DFT results

| Formula | Space group | System | Theory | Mean outward shift of the defect site's first shell of neighbours [Å] | Largest shift of a host atom [Å] |
|---|---|---|---|---|---|
| In$_8$N$_7$As | #6 | neutral In vacancy (VIn) (site 8 of 8), 32-atom cell | r²SCAN | -0.293 | 2.230 |
| W$_2$Mo$_2$S$_5$Te$_3$ | #156 | neutral antisite S on the Te sublattice (STe) (site 2 of 3), 48-atom cell | r2SCAN+rVV10 | -0.054 | 0.054 |
| intermetallic Ni$_2$AgAl$_3$ | #123 | neutral Al vacancy (VAl) (8-fold site), 24-atom cell | r²SCAN | -0.001 | 0.081 |
| Mg2HfSnO6 | R3 | neutral Hf vacancy, 40-atom cell | r²SCAN | 0.195 | 0.274 |
| Y6BiAs2S3 | P-1 | neutral S vacancy (site 1 of 2), 36-atom cell | r²SCAN | 0.031 | 0.041 |
| In$_2$SbTe | #123 | neutral Te vacancy (VTe), 32-atom cell | r²SCAN | 0.051 | 0.058 |
| intermetallic TiCu$_9$In$_2$ | #12 | neutral antisite Cu on the In sublattice (CuIn), 36-atom cell | r²SCAN | -0.076 | 0.478 |
| CaMg11Pd | C2/m | neutral Ca vacancy, 52-atom cell | r²SCAN | 0.006 | 0.082 |
| intermetallic Fe$_4$CoPd$_2$Ni | #123 | neutral antisite Fe on the Ni sublattice (FeNi), 32-atom cell | GGA-PBEsol | 0.018 | 0.026 |
| In$_2$Ga$_2$SSe$_3$ | #156 | neutral Se vacancy (VSe) (site 5 of 6), 48-atom cell | r2SCAN+D3(BJ) | -0.261 | 0.496 |
| Cu2MnGeS4 | Pmn21 | neutral S vacancy (site 3 of 3), 32-atom cell | r²SCAN | 0.146 | 0.577 |
| RuAsP | #10 | neutral antisite As on the Ru sublattice (AsRu) (next to 2 As and 4 P), 24-atom cell | r²SCAN | 0.124 | 0.143 |